First-principles data

1. amorphous InGaZnO4 (cooled at 270 K/ps), Zn atom (neighbours O at 1.92, 1.97 and 1.98 Å; nearest metal Zn at 2.82 Å; 2.09 Å from the defect) at an O vacancy (charge +1; the missing O was bonded to 1 In, 1 Ga and 2 Zn; nearest metals Ga at 1.6 Å, Zn at 2.1 Å, In at 2.3 Å, Zn at 2.7 Å and Ga at 3.4 Å): r²SCAN (remark: a learned potential made the glass; the structure isn't a minimum in HSE06; this form is never the stable one in HSE06) s contribution to the local spin moment in the PAW sphere 0.023 electrons, on-site p spin magnetisation within the PAW radius 0.034 electrons, d component of the site-projected spin magnetisation (PAW sphere) 0.010 electrons
2. In-Ga-Zn oxide (amorphous, 3:1:2 metal atomic ratio), H atom (neighbours Zn at 1.90 Å (which has 4 O), In at 2.08 Å (5 O), In at 2.44 Å (5 O); nearest O at 2.27 and 2.30 Å) with the most spin in its sphere at interstitial H (charge 0; as H on metal; nearest metals Zn at 1.9 Å, In at 2.1 Å, In at 2.4 Å, Zn at 2.8 Å and In at 3.3 Å): r²SCAN (remark: a learned potential made the glass; the structure isn't a minimum in HSE06; this form is never the stable one in HSE06) s contribution to the local spin moment in the PAW sphere 0.198 electrons
3. amorphous Ga2O3, Ga atom (neighbours O at 1.86, 1.87, 1.97 and 2.01 Å; H at 1.69 Å; nearest metal Ga at 2.94 Å; 1.69 Å from the defect) at an O vacancy holding one H (charge 0; as H on metal; the missing O was bonded to 3 Ga; nearest metals Ga at 1.6 Å, Ga at 2.0 Å, Ga at 2.1 Å, Ga at 3.3 Å and Ga at 3.4 Å): r²SCAN (remark: a learned potential made the glass; this form is never the stable one in HSE06) s contribution to the local spin moment in the PAW sphere 0.040 electrons, on-site p spin magnetisation within the PAW radius 0.044 electrons, d component of the site-projected spin magnetisation (PAW sphere) 0.008 electrons
4. In-Ga-Zn oxide (amorphous, 1:4:1 metal atomic ratio), In atom (neighbours O at 2.03, 2.05, 2.08, 2.34 and 2.42 Å; nearest metal Ga at 3.02 Å; 4.96 Å from the defect) at an O vacancy (charge +1; the missing O was bonded to 1 Ga and 2 Zn; nearest metals Ga at 1.8 Å, Zn at 2.0 Å, Zn at 2.3 Å, Ga at 3.2 Å and Ga at 3.5 Å): HSE06 on r²SCAN geometries (remark: a learned potential made the glass; this form is never the stable one in HSE06) s contribution to the local spin moment in the PAW sphere 0.005 electrons, on-site p spin magnetisation within the PAW radius 0.003 electrons, d component of the site-projected spin magnetisation (PAW sphere) 0.001 electrons